Computed values

Task: estimate the LAK result for substitutional C on the O site in the TiN(001)/m-HfO2(010)/TiN(001) MIM stack, O-rich by 3.7 per nm² (9.9 Å from the electrode's outer plane at interface 1, in the monoclinic HfO2, at a site bonded to 3 Hf, 9.4×10¹³ per cm²) (remark: one site in one model; not checked against measurements).
Answer: formation energy at the electrode's Fermi level (against graphite and O2 molecules) 9.10 eV